With N12, we obtain for MgMnAu3Sn (R3m) (remark: not the ground state; doubtful: the cell and its end members may not have kept one structure) a MgMn4Sn–MgAu4Sn mixing energy (F-43m endmembers as reference) of 62.77 meV/atom. With N12, we obtain for Au1 Mg1 Mn3 Sn1 (R3m) (remark: not the ground state; doubtful: the cell and its end members may not have kept one structure) a MgMn4Sn–MgAu4Sn mixing energy (F-43m endmembers as reference) of 115.8 meV/atom.